Simulation summary

When the (001) facet of rock salt yttrium monosulfide (space group Fm3̄m, no. 225) (21.8 Å film) is calculated with r2SCAN meta-GGA, the mean density of states in a window of roughly ±0.2 eV centred on E_F is 0.395 states/eV per atom.
When the (001) facet of cubic CsO₄Cl (8.1 Å film) is calculated with DFT (PBEsol), the γ_surf is 0.09 J/m^2.